Computed values

tetragonal Li₂CaGeO₄ [I-42m, tetragonal] was studied in r²SCAN, where its electron effective mass m* equals 0.49 mₑ. Within r²SCAN, tetragonal Tl₂BaP₄O₁₂ [I-4, tetragonal] is found to have an electron effective mass m* of 1.70 mₑ. cubic Cs₂RbWF₆ [Fm-3m, cubic] was studied in r2SCAN+U, where its electron effective mass m* equals 0.47 mₑ. Within r²SCAN, rhombohedral InAl₃(BO₃)₄ [R32, rhombohedral] is found to have an electron effective mass m* of 0.59 mₑ. TlZnCrCl6 [P312] was studied in r2SCAN+U+rVV10, where its electron effective mass m* equals 6.90 mₑ. Cs₂NaEuCl₆ double perovskite was studied in r2SCAN+rVV10, where its electron effective mass m* equals 6.30 mₑ. Within r2SCAN+U, BiMg30NiO32 [Pmmm] is found to have an electron effective mass m* of 0.60 mₑ. Within r2SCAN+rVV10, Cs2Mn3S4 [Ibam] is found to have an electron effective mass m* of 3.90 mₑ. trigonal Fr₂NaCoH₆ [P-3m1, trigonal] was studied in r²SCAN, where its electron effective mass m* equals 0.66 mₑ. Within r2SCAN+U, orthorhombic Na₂MnCl₄ [Pbam, orthorhombic] is found to have an electron effective mass m* of 2.50 mₑ. Within r²SCAN, cubic Hf₃Ni₃Sb₄ [I-43d, cubic] is found to have an electron effective mass m* of 0.45 mₑ. Within r2SCAN+rVV10, monoclinic PoBr [C2/m, monoclinic] is found to have an electron effective mass m* of 0.25 mₑ.